Crystal; Symmetry; Case; Method; Remark; Result
Sr-Hf-Ir-Al compound SrHfIr₂Al; I-4m2; -; r2SCAN meta-GGA; -; "lattice constant a 4.272 Å; lattice constant c 11.37 Å; density 10.84 g/cm³; mean distance to the nearest neighbour 2.760 Å"
W2Ti2GeSi7; P4mm; -; DFT (PBEsol); -; phonon-limited resistivity at 300 K 18.1 μΩ cm
Ca5MgS6; C2/m; -; SevenNet-0 (machine-learned potential); -; formation energy -2.01 eV/atom
lithium hafnium zirconium selenide (Li₃HfZr₂Se₆); P-31m; -; r2SCAN meta-GGA; -; "density of states within about 0.4 eV of the Fermi level 0.396 states/eV per atom; highest zone-centre vibration of the computed cell 317.7 cm⁻¹; energy of mixing from LiZrSe2 and LiHfSe2 in the P-3m1 structure -1.946 meV/atom"
Rh-Pd-Zn-Al compound RhPdZnAl; P4mm; at p = 6 GPa; HISS; -; calculated band gap 0.00 eV
Ti2NbV2Fe; C2/m; -1.5% biaxial strain in the (100) plane; r2SCAN meta-GGA; -; volume 14.8 Å³/atom
Sn₃TiS₆Se₂; R-3m; -; DFT (PBEsol); -; volume 23.2 Å³/atom
sodium lanthanum ruthenium oxide (NaLa₂RuO₆); C2/m; -; HSEsol; "not the ground state; without LO-TO splitting"; highest zone-center phonon frequency 739 cm-1
Ti-Pd-Hg compound Ti₄PdHg; P4/mmm; at the lattice parameters of Zr₄PdHg; r2SCAN meta-GGA; -; lowest optical phonon at the zone centre (negative if imaginary) 33.62 cm⁻¹
lanthanum copper silicide (LaCuSi); P6₃/mmc; uniaxial ε_[11-20] = -4.5%, ε⊥ = 0; PET-OMat-S (machine-learned potential); without LO-TO splitting; highest zone-center phonon frequency 314 cm-1
TiZr3Ga2; Fmm2; -; HSE12; -; calculated band gap 0.00 eV
nickel zinc germanide (NiZnGe); Imma; -; PET-OMat-S (machine-learned potential); -; lowest optical phonon at the zone centre (negative if imaginary) -90.24 cm⁻¹